DFT results

LiCaN (Pnma) by hybrid DFT (HSE06) → theoretical energy band gap 2.41 eV